First-principles data

rev-vdW-DF2//r²SCAN+rVV10 predicts that a neutral Ga atom on Si's site in clean Si(001)-(2×1) under +3.0% biaxial strain (2.51 nm² cell) (remark: r2SCAN+rVV10 missed its lab check; a bare dimer is flat rather than buckled in some state; a structure isn't fully relaxed; includes a rearrangement of the surface; on this stretched face a flat dimer may be lower; the reference has a trapped carrier, so it depends on that one's depth) has a segregation energy from the ninth to the third atomic layer (under a dimer row), negative if favourable of -0.64 eV and an E_seg, 9th → 4th layer, under a dimer row (negative if favorable) of -1.02 eV.